| Compound | Symmetry | Theory | Remark | B/G ratio | Compressional wave velocity [km/s] | Transverse sound velocity [km/s] | Average sound velocity [km/s] | Debye temperature [K] | Lower limit of lattice thermal conductivity [W m-1 K-1] |
|---|---|---|---|---|---|---|---|---|---|
| Ge3 Ni5 | Cmmm | r2SCAN meta-GGA | metallic, and in good metals electrons carry most of the heat | 3.41 | 5.28 | 2.42 | 2.73 | 358 | 1.1 |